Calculated properties

formula & functional & remark & result \\
\hline
LaAlxLu1−xO3 (x = 0.25)/Ba0.5Ca0.5Sn0.75Ti0.25O3 grown on KTaO3(001) & a dielectric-dependent hybrid + spin-orbit coupling & this method failed a lab check: barrier for electrons & electron barrier from the first layer into the second -2.338 eV \\
Si0.53125Ge0.46875/Ge on Ge(110) & HSE06 + spin-orbit coupling & - & electron barrier from the first layer into the second 0.157 eV; hole barrier from the first layer into the second -0.330 eV; calculated first layer's gap 0.889 eV; calculated second layer's gap 0.716 eV \\
ZnS0.625Te0.375/Ge on Ge(110) & HSE06 + spin-orbit coupling & this method failed a lab check: barrier for electrons & electron barrier from the first layer into the second -0.151 eV \\
Zn0.0625Cd0.9375S0.75Se0.25/indium phosphide grown on InP(110) & HSE06 + spin-orbit coupling & this method failed a lab check: barrier for electrons & electron barrier from the first layer into the second 0.213 eV \\
Zn0.5Cd0.5Se0.75Te0.25/Hg0.25Zn0.5625Cd0.1875Se grown on InP(001) & HSE06 + spin-orbit coupling & - & electron barrier from the first layer into the second -0.397 eV; hole barrier from the first layer into the second 0.236 eV; calculated first layer's gap 1.446 eV; calculated second layer's gap 1.285 eV \\
BaxCa1−xTiO3 (x = 0.5)/strontium stannate grown on KTaO3(001) & a dielectric-dependent hybrid + spin-orbit coupling & this method failed a lab check: barrier for electrons & electron barrier from the first layer into the second 0.266 eV \\
ZnS1−xTex (x = 0.5)/InxGa1−xAs (x = 0.3125) grown on In0.3125Ga0.6875As(110) & HSE06 + spin-orbit coupling & this method failed a lab check: barrier for electrons & electron barrier from the first layer into the second -0.759 eV \\
indium antimonide/InxAl1−xSb (x = 0.625) grown on In0.625Al0.375Sb(001) & HSE06 + spin-orbit coupling & - & electron barrier from the first layer into the second 0.412 eV; hole barrier from the first layer into the second 0.236 eV; calculated first layer's gap 0.111 eV; calculated second layer's gap 0.759 eV \\
zinc oxide/Mg0.125Cd0.0625Zn0.8125O grown on ZnO(10−10) & HSE06 + spin-orbit coupling & - & electron barrier from the first layer into the second 0.012 eV; calculated first layer's gap 2.471 eV; calculated second layer's gap 2.550 eV \\
LaGaO3/SrHf0.25Ge0.75O3 on LaAlO3(001) & a dielectric-dependent hybrid + spin-orbit coupling & this method failed a lab check: barrier for electrons & electron barrier from the first layer into the second -0.707 eV \\
In0.125Al0.375Ga0.5N/GaN on ZnO(0001) & HSE06 + spin-orbit coupling & - & electron barrier from the first layer into the second -0.081 eV; calculated first layer's gap 3.211 eV; calculated second layer's gap 3.036 eV \\
InxAl1−xN (x = 0.125)/aluminum nitride grown on In0.125Al0.875N(0001) & HSE06 + spin-orbit coupling & - & electron barrier from the first layer into the second 0.784 eV; calculated first layer's gap 4.397 eV; calculated second layer's gap 5.252 eV \\
GaAs1−xSbx (x = 0.8125)/indium phosphide grown on InP(001) & HSE06 + spin-orbit coupling & - & electron barrier from the first layer into the second -0.355 eV; hole barrier from the first layer into the second 1.109 eV; calculated first layer's gap 0.630 eV; calculated second layer's gap 1.384 eV \\
In0.125Al0.625Ga0.25As/GaAs1−xSbx (x = 0.0625) grown on GaAs0.9375Sb0.0625(110) & HSE06 + spin-orbit coupling & - & electron barrier from the first layer into the second -0.368 eV; hole barrier from the first layer into the second -0.393 eV; calculated first layer's gap 1.868 eV; calculated second layer's gap 1.107 eV \\
Si0.21875Ge0.6875Sn0.09375/germanium grown on Ge(001) & HSE06 + spin-orbit coupling & - & electron barrier from the first layer into the second -0.043 eV; hole barrier from the first layer into the second 0.005 eV; calculated first layer's gap 0.753 eV; calculated second layer's gap 0.716 eV \\
Al0.6875Ga0.3125As0.6875P0.3125/Zn0.8125Mg0.1875S0.25Se0.75 grown on GaAs(110) & HSE06 + spin-orbit coupling & this method failed a lab check: barrier for electrons & electron barrier from the first layer into the second -0.219 eV \\
potassium tantalate/La0.5Y0.5Sc0.5Lu0.5O3 grown on La0.5Y0.5Sc0.5Lu0.5O3(001) & a dielectric-dependent hybrid + spin-orbit coupling & this method failed a lab check: barrier for electrons & electron barrier from the first layer into the second 2.923 eV \\
gallium antimonide/InAs1−xSbx (x = 0.25) grown on GaSb(001) & HSE06 + spin-orbit coupling & - & electron barrier from the first layer into the second -0.828 eV; hole barrier from the first layer into the second 0.297 eV; calculated first layer's gap 0.589 eV; calculated second layer's gap 0.059 eV \\
Al0.4375Ga0.5625N/In0.1875Al0.375Ga0.4375N on GaN(0001) & HSE06 + spin-orbit coupling & - & electron barrier from the first layer into the second -0.584 eV; calculated first layer's gap 4.003 eV; calculated second layer's gap 3.201 eV \\
In0.1875Al0.8125As/Al0.8125Ga0.1875As on GaP0.5Sb0.5(001) & HSE06 + spin-orbit coupling & - & electron barrier from the first layer into the second -0.069 eV; hole barrier from the first layer into the second -0.056 eV; calculated first layer's gap 1.930 eV; calculated second layer's gap 1.805 eV \\
KTa0.5Nb0.5O3/Sr0.5Ca0.5SnO3 on SrTiO3(001) & a dielectric-dependent hybrid + spin-orbit coupling & this method failed a lab check: barrier for electrons & electron barrier from the first layer into the second 1.107 eV \\
ZnS0.0625Te0.9375/CdS0.375Se0.625 on ZnS0.0625Te0.9375(001) & HSE06 + spin-orbit coupling & - & electron barrier from the first layer into the second -1.273 eV; hole barrier from the first layer into the second 0.914 eV; calculated first layer's gap 1.942 eV; calculated second layer's gap 1.583 eV \\
sodium tantalate/BaxSr1−xTiO3 (x = 0.5) grown on KTaO3(001) & a dielectric-dependent hybrid + spin-orbit coupling & this method failed a lab check: barrier for electrons & electron barrier from the first layer into the second -0.454 eV \\
GaAs0.625P0.375/GaAs0.75P0.25 on GaAs(001) & HSE06 + spin-orbit coupling & - & electron barrier from the first layer into the second -0.061 eV; hole barrier from the first layer into the second -0.038 eV; calculated first layer's gap 1.605 eV; calculated second layer's gap 1.506 eV \\